{"compound": "Au4Ag7Sb", "space_group": "C2/m", "system": "(100) surface, 13.0 Å film", "method": "LDA", "work function [eV]": 4.57}